DFT results

We ran PBEsol on Ag at the Pd position (site 1 of 2) in Au₃Pd₄Y (space group Pmma, #51) (1 of 16 replaced) and found that its substitution energy E_sub is 0.36 eV. When Cl at the O position in Br₂CoO₂Sr₂ (space group I4/mmm, #139) (1 of 10 replaced) is calculated with r2SCAN+D3(BJ), the substitution energy E_sub is 2.40 eV. When MoReS₈Sn₂ (space group P6̄m2, #187) is calculated with r2SCAN+D3(BJ), the cell length a is 3.396 Å and the length of lattice vector c is 24.18 Å. We ran HSE12+SOC on a (010)-oriented BiFO₃S surface (space group P2₁/m, #11) (t_film = 10.6 Å) and found that its electron affinity (EA) is 3.94 eV. We ran r²SCAN on a neutral Ti-site vacancy (site 1 of 2) in Hf₃N₈TaTi₄ (space group R3̄m, #166) (32-site supercell) and found that its DOS within ~0.4 eV of EF is 0.319 states/eV per atom. When a (001)-oriented TiW₂ surface (space group I4/mmm, #139) (t_film = 19.0 Å) is calculated with PBEsol, the DOS within ~0.2 eV of EF is 1.135 states/eV per atom. When Sr at the Y position in hexagonal H₃O₃Y (space group P6₃/m, #176) (1 of 4 replaced) is calculated with PBEsol (remark: doubtful: the cell isn't fully relaxed), the calculated widest band gap in the vicinity of the Fermi level is 3.851 eV and the calculated HOMO-LUMO gap is 0.000 eV. We ran r²SCAN on a (010)-oriented Cu₇Ni₃ surface (space group C2/m, #12) (t_film = 3.5 Å) and found that its WF is 4.86 eV. When Al₅Nb₃ (space group P4/mmm, #123) is calculated with MS-PBEl, the DOS within ~0.4 eV of EF is 0.428 states/eV per atom. We ran HSE06+D3 on a 2D form of nickel phosphorus triselenide (space group R3̄, #148) (2-layer) (remark: not the ground state) and found that its ionisation energy is 5.79 eV. We ran optB88-vdW on a neutral Ag-on-Au antisite in AgAuHf (space group P4/nmm, #129) (24-atom cell, chemical potentials of the pure elements) (remark: doubtful: it includes the strain energy of another functional's geometry) and found that its defect formation enthalpy ΔHf is 0.80 eV. When BaSr3SnS5 (space group Cm) is calculated with HSE06, the strong-absorption edge at α = 10 × 10⁴ cm⁻¹ is 2.179 eV, the real part of the complex refractive index at 193 nm is 1.924 and the k (193 nm) is 1.149.